DFT results

| Formula | Space group | Case | Theory | Gd isomer shift relative to the SmPd3 source [mm/s] | Gd quadrupole coupling constant [mm/s] | EFG tensor eigenvalue V_zz for Gd [×10²¹ V/m²] | Electric field gradient asymmetry η at the gadolinium nucleus |
|---|---|---|---|---|---|---|---|
| GdAu2Zn3 | P6/mmm, hexagonal | 155Gd Mössbauer spectroscopy | r2SCAN | 0.51 | 6.05 | 13.7 | 0.00 |
| KGd(SO4)2 | P-1 | 155Gd Mössbauer spectrum | r2SCAN | 0.63 | 2.46 | 5.59 | 0.38 |